First-principles data

Within DFT-PBEsol, the Co-Cu compound Co7Cu in Imm2, orthorhombic is found to have a net moment of 1.38 μB per atom.
Y3TaO7 (yttrium tantalum oxide) in Cmcm, orthorhombic (biaxially strained by -2% in the (010) plane) was studied in DFT-r2SCAN (remark: doubtful), where its mean electron mass equals 1.02 electron masses.
Within DFT-HSE06, Bi2AsS2 in C2/m, monoclinic is found to have a calculated band gap of 0.76 eV.
Within MS-B86bl, Ti3MoAl2 in P-3m1 (-1.5% uniaxial strain along [0001]) is found to have a volume of 15.9 Å³ per atom.
Within DFT-HSE06, TaNbAs2 (tantalum niobium arsenide) in Imm2, orthorhombic (biaxially strained by +1.2% in the (001) plane) is found to have an energy relative to the unstrained cell of 5.099 meV/atom and a mean in-plane stress, positive in tension of 4.080 GPa.
the Y-Co-Rh-Pd compound Y4CoRhPd in P2/m, monoclinic was studied in SevenNet-l3i5 (machine-learned potential), where its shear modulus (Hill average) equals 17.25 GPa, its Young's modulus (Hill average) equals 47.78 GPa, its Poisson's ratio (Hill average) equals 0.385, its longitudinal speed of sound in a polycrystal equals 3.808 km/s, its transverse speed of sound in a polycrystal equals 1.647 km/s and its elastic Debye temperature equals 194.0 K.
the Hf-Zn compound Hf5Zn3 in P4/mmm, tetragonal (biaxially strained by -1% in the (001) plane) was studied in DFT-r2SCAN, where its lattice constant a equals 3.196 Å, its lattice constant c equals 14.76 Å, its density equals 11.99 g/cm³, its mean distance to the nearest neighbour equals 2.871 Å, its shortest distance from Zn to its first shell of neighbours equals 2.847 Å and its longest distance from Zn to its first shell of neighbours equals 3.196 Å.
Within PET-OMAD-S (machine-learned potential), RbHgBr3 (rubidium mercury bromide) in Pm-3m, cubic (remark: without LO-TO splitting) is found to have a top optical phonon of 155 cm⁻¹.
Within DFT-r2SCAN, Tl3SbBr6 in Fm-3m, cubic is found to have a mean electron mass of 0.18 electron masses.
Within PET-OMat-S (machine-learned potential), Sc2FeVO6 (scandium iron vanadium oxide) in R3, rhombohedral (ε_biax = -2.4% in the (0001) plane, all other strains zero) is found to have an energy relative to the unstrained cell of 19.37 meV/atom and a mean in-plane stress, positive in tension of -11.86 GPa.
the Sc-Ir-Cd compound ScIr2Cd in Fm-3m, cubic was studied in PET-MAD-S 1.6 (machine-learned potential), where its volume equals 16.5 Å³ per atom.
In5GaN5As in Cm, monoclinic (ε_biax = +2% in the (001) plane, all other strains zero) was studied in DFT (LDA), where its density of states within about 0.4 eV of the Fermi level equals 0.071 states/eV per atom.
Within DFT-HSE06, In2AlP3 in I4/mmm is found to have a calculated band gap of 0.00 eV.
Within SG4, ZrRuSi (zirconium ruthenium silicide) in P-62m, hexagonal is found to have a density of states within about 0.2 eV of the Fermi level of 0.449 states/eV per atom.
Cu8SF6 in R-3, rhombohedral was studied in DFT-r2SCAN, where its calculated smallest direct gap equals 0.395 eV.
Zn2AgGaSe4 (zinc silver gallium selenide) in Amm2, orthorhombic was studied in MACE-MPA-0 (machine-learned potential), where its energy of formation equals -0.52 eV per atom.
Within DD-r2SCANH, CFN in Pmmn is found to have a calculated smallest direct gap of 10.88 eV.
Zr3Rh2PdAlIn2 in Amm2 (+2% biaxial strain in the (001) plane) was studied in DFT-PBEsol, where its volume equals 18.5 Å³ per atom.
Ba2TiOS3 in Immm was studied in DFT-PBEsol, where its volume equals 21.8 Å³ per atom.
NbCr3Al2C2 (niobium chromium aluminum carbide) in P3m1, trigonal was studied in HISS, where its volume equals 11.5 Å³ per atom.
Ta2MoPd9 in P4/mmm (+1.2% biaxial strain in the (001) plane) was studied in DFT-r2SCAN, where its calculated band gap equals 0.00 eV.
Within WC, Ni3AgSn2Sb (nickel silver tin antimonide) in Cm, monoclinic is found to have a density of states within about 0.2 eV of the Fermi level of 0.477 states/eV per atom.
PbHgTe2 (lead mercury telluride) in Amm2, orthorhombic (P = 4 GPa) was studied in rev-vdW-DF2, where its density of states within about 0.2 eV of the Fermi level equals 0.431 states/eV per atom and its mean Fermi velocity equals 4.669 10⁵ m/s.
PbB2S4 in I422 was studied in MACE-MPA-0 (machine-learned potential), where its bulk modulus equals 46 GPa.